{"compound": "CrNi12Si3", "space_group": "P4/mmm", "method": "r2SCAN meta-GGA", "ΔEf [eV/atom]": -0.31}
{"compound": "LiCeSn", "space_group": "P63mc", "method": "r2SCAN meta-GGA", "ΔEf [eV/atom]": -0.71}
{"compound": "SrP2", "space_group": "P21/m", "method": "r2SCAN meta-GGA", "ΔEf [eV/atom]": -0.86}
{"compound": "CsLu5Se8", "space_group": "C2/m", "method": "r2SCAN+rVV10", "ΔEf [eV/atom]": -2.08}
{"compound": "Nb4Co5Sb5", "space_group": "I-4", "method": "r2SCAN meta-GGA", "ΔEf [eV/atom]": -0.37}
{"compound": "C14H14BrNO2", "space_group": "Cc", "method": "r2SCAN+rVV10", "ΔEf [eV/atom]": -0.15}
{"compound": "Ag3Sc3NpS8", "space_group": "R-3m", "method": "r2SCAN meta-GGA", "ΔEf [eV/atom]": -1.49}
{"compound": "ordered Zr0.6Ti0.4", "space_group": "C2/c", "method": "r2SCAN meta-GGA", "ΔEf [eV/atom]": 0.06}
{"compound": "YbNiH3", "space_group": "Pm-3m", "method": "r2SCAN meta-GGA", "ΔEf [eV/atom]": -0.55}
{"compound": "Mg2CoIrAs2", "space_group": "Ibam", "method": "r2SCAN meta-GGA", "ΔEf [eV/atom]": -0.41}
{"compound": "CaCuNiF6", "space_group": "P42nm", "method": "r2SCAN+U", "ΔEf [eV/atom]": -2.76}
{"compound": "Tl4InBr7", "space_group": "C2/m", "method": "r2SCAN+rVV10", "ΔEf [eV/atom]": -0.93}
{"compound": "FeCo4", "space_group": "I4/m", "method": "r2SCAN meta-GGA", "ΔEf [eV/atom]": -0.08}
{"compound": "ZnNiScO4", "space_group": "C2/c", "method": "r2SCAN+U", "ΔEf [eV/atom]": -2.21}
{"compound": "CaRe3(OH)3S4·3H2O", "space_group": "P-3", "method": "r2SCAN+rVV10", "ΔEf [eV/atom]": -1.20}
{"compound": "ZnRuTaO6", "space_group": "P42nm", "method": "r2SCAN meta-GGA", "ΔEf [eV/atom]": -1.96}